α-cristobalite SiO2(101) with 4.9 single silanols per nm², band of the symmetric C-H stretch of CH2 bonded to C and O (one mode per cell) at the reacting site after the step O-H* + SiMe3(OEt) → O-SiMe2(OEt)* + CH4, 1.6 nm² cell by DFT (PBEsol) (remark: not checked against measurements; the product may have lower forms) => IR intensity per cell with the field normal to the surface 29 km/mol